DFT results

DFT-HSE06 predicts that Pd on Ga's site in zinc-blende GaAs in F-43m (charge 0, spin 3/2, about Td symmetry, nucleus: Ga with 4 As at 2.45 Å, 6.94 Å from the atom with the most spin, mean of 12 alike) (remark: the ground state is unsure; the isotropic part lacks core polarization) has an isotropic ⁶⁹Ga hyperfine coupling a of -2.67 MHz and an axial ⁶⁹Ga hyperfine coupling b (A∥ = a + 2b) of -0.07 MHz.
DD-PBE0 on HSE06 geometries predicts that a complex of N substituting for O and Ga substituting for In in bixbyite diindium trioxide in Ia-3, No. 206 (charge +2, spin 1/2, on the In site with 6 O at a mean 2.19 Å, about C1 symmetry, nucleus: Ga with 4 O at 1.91 to 2.05 Å and 1 N at 1.92 Å, part of the defect, 1.92 Å from the atom with the most spin) (remark: the isotropic part lacks core polarization) has an isotropic ⁶⁹Ga hyperfine coupling a of -98.1 MHz and an axial ⁶⁹Ga hyperfine coupling b (A∥ = a + 2b) of 3.07 MHz.
PBEsol on HSE06 geometries predicts that a complex of Si substituting for Ga and Mn substituting for Ga in gallium mononitride (charge +1, spin 2, about Cs symmetry, nucleus: Ga with 4 N at 1.94 to 1.96 Å, 3.16 Å from the atom with the most spin, mean of 2 alike) (remark: the isotropic part lacks core polarization) has an isotropic ⁶⁹Ga hyperfine coupling a of 18.5 MHz and an axial ⁶⁹Ga hyperfine coupling b (A∥ = a + 2b) of 1.06 MHz.
DD-PBE0 on HSE06 geometries predicts that Ga on Ti's site next to a vacancy of O in rutile TiO2 in P42/mnm (charge +2, spin 1/2, about C1 symmetry, nucleus: Ga with 5 O at 1.84 to 2.02 Å, part of the defect, 2.02 Å from the atom with the most spin) (remark: the isotropic part lacks core polarization) has an isotropic ⁶⁹Ga hyperfine coupling a of -59.5 MHz and an axial ⁶⁹Ga hyperfine coupling b (A∥ = a + 2b) of -1.68 MHz.
PBEsol on HSE06 geometries predicts that Ga on Sn's site next to Zn on Sn's site in rutile SnO2 in P42/mnm (charge -2, spin 1/2, about Cs symmetry, nucleus: Ga with 6 O at 1.93 to 2.09 Å, part of the defect, 2.09 Å from the atom with the most spin) (remark: the isotropic part lacks core polarization) has an isotropic ⁶⁹Ga hyperfine coupling a of -54.5 MHz and an axial ⁶⁹Ga hyperfine coupling b (A∥ = a + 2b) of -0.48 MHz.
r2SCAN on HSE06 geometries predicts that a complex of Si substituting for Ga and N substituting for P in gallium monophosphide (charge 0, spin 1/2, about Cs symmetry, nucleus: Ga with 4 P at 2.36 to 2.38 Å, 7.37 Å from the atom with the most spin, mean of 2 alike) (remark: probably depends on the cell's size; the isotropic part lacks core polarization; in a test radical the isotropic part was over 25% off the all-electron value) has an isotropic ⁶⁹Ga hyperfine coupling a of 118 MHz and an axial ⁶⁹Ga hyperfine coupling b (A∥ = a + 2b) of 2.87 MHz.
r2SCAN on HSE06 geometries gives a complex of Ge substituting for Ga and Be substituting for Ga in monoclinic gallium sesquioxide (charge +1, spin 1/2, on the Ga site with 4 O at a mean 1.84 Å and the Ga site with 4 O at a mean 1.84 Å, about C1 symmetry, nucleus: Ga with 4 O at 1.84 to 1.87 Å, 3.35 Å from the atom with the most spin) (remark: the isotropic part lacks core polarization; in a test radical the isotropic part was over 25% off the all-electron value) an isotropic ⁶⁹Ga hyperfine coupling a of -9.02 MHz and an axial ⁶⁹Ga hyperfine coupling b (A∥ = a + 2b) of 0.37 MHz.
DFT-HSE06 gives Rh substituting for Ga in indium gallium zinc oxide in P2/m, No. 10 (Ga and Zn ordered in rows, charge -1, spin 1/2, about Cs symmetry, nucleus: Ga with 5 O at 1.87 to 2.15 Å, 5.51 Å from the atom with the most spin) (remark: rough, as it's sensitive to the k-mesh; the isotropic part lacks core polarization) an isotropic ⁶⁹Ga hyperfine coupling a of 5.82 MHz and an axial ⁶⁹Ga hyperfine coupling b (A∥ = a + 2b) of 0.46 MHz.
DFT-HSE06 gives a complex of a F interstitial defect and Ga substituting for Si in 4H-carborundum (4H polytype, charge -1, spin 1/2, on the hexagonal site of Si, about C1 symmetry, nucleus: Ga with 3 C at 1.93 to 2.00 Å and 1 F at 1.95 Å, part of the defect, 2.51 Å from the atom with the most spin) (remark: this charge is never the stable one; the isotropic part lacks core polarization) an isotropic ⁶⁹Ga hyperfine coupling a of -72.5 MHz and an axial ⁶⁹Ga hyperfine coupling b (A∥ = a + 2b) of 16.7 MHz.